First-principles data

When an isolated slab with 6 metal-atom layers built from bulk P21/c Hf$_{0.5}$Zr$_{0.5}$O$_2$ in the (001) orientation (Hf and Zr in alternate planes, 2×1 cell, bare, doped with 2 N for O and 1 O vacancy per 53 Å² cell, dopants in the outermost cation layer at the face with the lower vacuum level before doping) is calculated with LDA on r2SCAN+rVV10 geometries (remark: not checked against measurements), the solution energy with NH$_3$ consumed and H$_2$O released is 2.426 eV per N and the doping-induced change in the work function difference between faces (initially higher vacuum-level face minus initially lower) is 0.54 eV.
When an unsupported (10$\bar{1}$0) nanosheet of 6 cation layers taken from the wurtzite polymorph of ZnO (P6_3mc) (bare 2×1 slab cell with 2 N on O sites and 1 vacant O site per 34 Å² cell, dopants in the outermost cation layer) is calculated with one-shot HSE06 on r2SCAN+rVV10 orbitals and geometries (remark: not checked against measurements), the solution energy with NH$_3$ consumed and H$_2$O released is 2.048 eV per N.